Task: estimate the r2SCAN meta-GGA result for an O atom (bonded to 2 In and 2 Zn; 3.47 Å from the defect) at interstitial H (charge +1; as a hydroxyl; nearest metals Zn at 2.5 Å, Zn at 2.6 Å, In at 2.7 Å, Zn at 2.9 Å and Zn at 3.0 Å) in a-InGaZnO$_{4}$ (cooling rate 3 K/ps) (remark: not checked against measurements; a learned potential made the glass; without the cell's charged background, about 0.2 eV higher per unit of positive charge; with the core hole its sign may differ).
Answer: initial-state O 1s binding-energy shift (relative to its element's mean in the defect-free film) -0.35 eV and initial-state O 1s binding-energy shift (relative to the same atom without the defect) 0.12 eV

Q: What does r2SCAN on r2SCAN+rVV10 geometries give for a Si atom (in a molecule with no bond to the surface; bonded to 2 N and 2 C) of intact adsorbed SiMe2(NMe2)2 on amorphous SiO$_{2}$ with 4.1 OH groups/nm² (adsorbed at a surface density of 0.69 × 10¹⁴ per cm²) (remark: one small patch, and a learned potential made the glass; the surface is metastable, as it has a lower form)?
A: The Bader charge of Si (ground state) is 2.92 e, the Bader charge of Si (with the core hole, counting its charge) is 2.41 e and the adsorbate's gain of Bader electrons with the core hole (which overstates the charge transfer) is 0.08.